formula; space group; system; method; remark; result
zinc-blende CdTe; F-43m; Si on Cd's site; DD-RSH-CAM; -; "Si–Te nearest-neighbour bond length for charge +2 2.54 angstrom; distance of the Si atom from the lattice site, charge +2 0.01 angstrom; Si–Te nearest-neighbour bond length for charge +1 2.64 angstrom; distance of the Si atom from the lattice site, charge +1 0.12 angstrom; Si–Te nearest-neighbour bond length for charge 0 2.75 angstrom; distance of the Si atom from the lattice site, charge 0 0.30 angstrom"
monoclinic BiSbTe3; P2/m, No. 10; substitutional Si impurity at the Te site, ordered alloy, 2n site, 1 Sb + 2 Bi nearest neighbours at a mean 3.04 Å; HSE06 hybrid DFT; -; "Si–Te nearest-neighbour bond length for charge 0 2.63 angstrom; distance of the Si atom from the lattice site, charge 0 0.28 angstrom; Si–Sb nearest-neighbour bond length for charge -2 2.69 angstrom; distance of the Si atom from the lattice site, charge -2 0.19 angstrom"
Mg3CdTe4; P-43m; interstitial Si, an ordered alloy; HSE06 hybrid DFT; the guest may have taken a host atom's site; Si–Te nearest-neighbour bond length for charge +4 2.53 angstrom